Simulation summary

Q: What does DFT (r2SCAN) give for Al3O4F in Cc?
A: The energy separation between the two highest valence bands is 0.04 eV.

Task: estimate the DFT (r2SCAN) result for Pt2TiSn in Cmcm.
Answer: R(450 nm) 53 %, R(550 nm) 52 %, R(633 nm) 54 % and R(650 nm) 54 %

Task: estimate the DFT (r2SCAN) result for Hf2Zr3Rh2 in C2/m.
Answer: spectral extent of optical hyperbolicity 0.00 eV and absorptive part ε_2 of the interband dielectric function averaged from 800 to 2500 nm 44

Task: estimate the DFT (r2SCAN) result for Ti2AuAl in P4/mmm.
Answer: CIELAB lightness L* 74, a* value 4, b* coordinate in CIELAB colour space 2 and C* (CIELAB color) 5

Task: estimate the hybrid DFT (HSE06) result for Cs2(AsF6)F2 in C2/m.
Answer: calculated direct gap E_g^dir 4.39 eV

Task: estimate the DFT (r2SCAN) result for Mg2Fe12P7 in Pm.
Answer: shortest Fe–P distance 2.18 Å and shortest Mg–P distance 2.71 Å

Task: estimate the hybrid DFT (HSE06) result for La2N2S in C2/c.
Answer: calculated direct gap E_g^dir 1.37 eV and calculated fundamental gap including spin–orbit effects 1.26 eV

Q: What does r2SCAN+U give for KLi2UBr6 in C2/c?
A: The atomic volume is 36 Å³ per atom.

Q: What does DFT (r2SCAN) give for NiRhCu2 in C2/m?
A: The ε_1 at 633 nm is -12 and the imaginary part of the dielectric constant at a wavelength of 633 nm is 20.

Task: estimate the DFT (r2SCAN) result for Ag12Au3In in P4/mmm.
Answer: ε_1 at 633 nm -19 and imaginary part of the dielectric constant at a wavelength of 633 nm 4.9

Task: estimate the DFT (r2SCAN) result for V6Si5 in Ibam.
Answer: μ_0M_s 0.11 T and DOS spin polarization at E_F 16 %

Q: What does r2SCAN+rVV10 give for K2PaI2Br4 in C2/m?
A: The 3p orbital population per K atom (occupied states) is 6.0, the occupied K 3p band centre relative to the VBM is -14.37 eV, the 6d orbital population per Pa atom (occupied states) is 2.3, the 5f orbital population per Pa atom (occupied states) is 1.8, the occupied Pa 5f band centre relative to the VBM is -1.19 eV and the 5p orbital population per I atom (occupied states) is 5.3.

Q: What does DFT (r2SCAN) give for ScAgGa in Imm2?
A: The bare conduction-electron plasma energy E_p is 3.57 eV, the minimum Drude plasma frequency over polarization directions is 3.30 eV, the first (lowest) plasmon energy is 12.70 eV, the quasi-static Q_LSPR (−ε_1/ε_2) at 633 nm is 0.28, the solar absorptance α_s (opaque) is 44 % and the visible light transmittance of a 10 nm film is 34 %.

Task: estimate the DFT (r2SCAN) result for Ir2AuSi4 in R-3m.
Answer: density of electronic states at ε_F 0.34 per eV per atom

Task: estimate the DFT (r2SCAN) result for SrTiSi2O7 in Cmcm.
Answer: shortest Si–O distance 1.59 Å, shortest Ti–O distance 1.66 Å and shortest Sr–O distance 2.66 Å

Task: estimate the r2SCAN+U+rVV10 shifted to the HSE06 gap result for CsBiVI6 in P312.
Answer: photon energy at which the direct absorption coefficient reaches 1 μm⁻¹ 3.13 eV, calculated absorption edge offset above E_g 0.10 eV, photon energy at which the direct absorption coefficient reaches 10 μm⁻¹ 3.36 eV, α_direct at λ = 589 nm 0.00 per μm and ideal PCE at 0.5 μm absorber thickness (direct transitions only) 3.1 %

Task: estimate the r2SCAN+rVV10 result for HS2IO8 in P21/c.
Answer: K/G 1.63, longitudinal speed of sound 3.38 km/s, shear wave velocity 1.97 km/s, Debye-averaged speed of sound 2.18 km/s, Debye characteristic temperature 272 K and minimum lattice thermal conductivity κ_min 0.72 W/m·K

Q: What does DFT (r2SCAN) give for TaNb4W3 in Pmna?
A: The atomic volume is 17 Å³ per atom.

Task: estimate the DFT (r2SCAN) result for YbSi2O2N2 in P1.
Answer: energy above the ground-state hull 25 meV per atom, atomisation energy per atom 6.07 eV per atom, calculated density 5.65 g/cm3 and formation energy E_f calculated with spin–orbit coupling (SOC) -2.248 eV per atom

Q: What does DFT (r2SCAN) give for SrNiSn2 in Cmcm?
A: The absorptive part ε_2 of the interband dielectric function averaged from 800 to 2500 nm is 22.

Task: estimate the DFT (r2SCAN) result for Ca3Cu6Ga5 in Immm.
Answer: average Bader charge of Ca 1.36 e, average Bader charge of Cu -0.42 e and average Bader charge of Ga -0.31 e

Q: What does hybrid DFT (HSE06) give for NaBa4Ru3O12 in P63mc?
A: The calculated direct gap E_g^dir is 2.30 eV.

Q: What does DFT (r2SCAN) give for Sc3RuRh2Al3 in P-62m?
A: The compression modulus is 127 GPa.

Task: estimate the DFT (r2SCAN) result for tetragonal yttrium pyrogermanate.
Answer: elastic stiffness C11 264 GPa, elastic stiffness C12 92.6 GPa, elastic stiffness C13 83.8 GPa, elastic stiffness C33 279 GPa, elastic stiffness C44 42.4 GPa and elastic stiffness C66 55.5 GPa

Q: What does DFT (r2SCAN) give for La2Pd3CuSi4 in P-4m2?
A: The PDOS(E_F) of lanthanum 5d orbitals per eV per atom of La is 0.59, the PDOS(E_F) of lanthanum 4f orbitals per eV per atom of La is 0.081, the PDOS(E_F) of palladium 4d orbitals per eV per atom of Pd is 0.18, the PDOS(E_F) of copper 3d orbitals per eV per atom of Cu is 0.13 and the PDOS(E_F) of silicon 3p orbitals per eV per atom of Si is 0.36.

Task: estimate the DFT (r2SCAN) result for TiVMoCo in P4mm.
Answer: R(450 nm) 57 %, R(550 nm) 60 %, R(633 nm) 64 % and R(650 nm) 65 %

Q: What does DFT (r2SCAN) give for Y2MnIr3P4 in P-4m2?
A: The average Bader charge of Y is 1.79 e, the average Bader charge of Mn is 0.73 e, the average Bader charge of Ir is -0.84 e and the average Bader charge of P is -0.45 e.

Q: What does r2SCAN+U give for W3O7F in Cmmm?
A: The average Bader charge of W is 2.94 e, the average Bader charge of O is -1.15 e and the average Bader charge of F is -0.75 e.

Q: What does DFT (r2SCAN) give for Y3Ni8Ga in R3m?
A: The PDOS(E_F) of yttrium 4d orbitals per eV per atom of Y is 0.44, the PDOS(E_F) of nickel 3d orbitals per eV per atom of Ni is 0.74, the PDOS(E_F) of gallium 4s orbitals per eV per atom of Ga is 0.055 and the PDOS(E_F) of gallium 4p orbitals per eV per atom of Ga is 0.61.

Q: What does DFT (r2SCAN) give for Pr2WC2 in P42/mnm?
A: The ε_1 at 633 nm is 2.3 and the imaginary part of the dielectric constant at a wavelength of 633 nm is 16.

Task: estimate the DFT (r2SCAN) result for PtGaGe in F-43m.
Answer: average Bader charge of Pt -1.20 e, average Bader charge of Ga 0.75 e and average Bader charge of Ge 0.45 e

Q: What does DFT (r2SCAN) give for Ba2Pt3RhO12 in R-3m?
A: The N(E_F) with SOC is 0.44 per eV per atom.